Simulation summary

formula	space group	method	result
Ba<sub>4</sub>Te<sub>2</sub>SeS	P2/m, No. 10	DFT-r2SCAN	hole polaron coupling constant α 2.4; Fröhlich α for electrons 1.9
Ca2TiO4	Pnma	DFT-r2SCAN	Fröhlich effective mass for holes 4.1 m0; m<sub>e</sub>* (Fröhlich model) 1.2 m0